Calculated properties

When an interfacial N dangling bond backed by two Si and one Ga, with H added, in Si$_3$N$_4$ on the polar faces of Al$_{0.25}$Ga$_{0.75}$N (1.1 Å on the a-Si$_3$N$_4$ side of interface 1, Al$_{0.25}$Ga$_{0.75}$N(0001) metal face) is calculated with TASK (remark: one site in one model; one charge is only metastable; the glass itself may hold the carrier; a lower structure may be missing; the carrier is trapped on other atoms nearby; the same calculation in HSE06 missed its lab check), the thermodynamic charge transition level ε(+1/0) referenced to the Al$_{0.25}$Ga$_{0.75}$N valence band maximum is 0.31 eV.
We ran hybrid DFT (HSE06) on the oxygen-vacancy–hydrogen complex near the interface of Al$_2$O$_3$-capped Al$_{0.25}$Ga$_{0.75}$N(0001) (0.8 Å into amorphous Al$_2$O$_3$ from interface 1 (Ga face, (0001), of Al$_{0.25}$Ga$_{0.75}$N)) (remark: one site in one model; a metastable level; the passivant doesn't stay bonded at the defect; this method missed its lab check) and found that its thermodynamic charge transition level ε(+2/+1) referenced to the Al$_{0.25}$Ga$_{0.75}$N valence band maximum is 0.62 eV.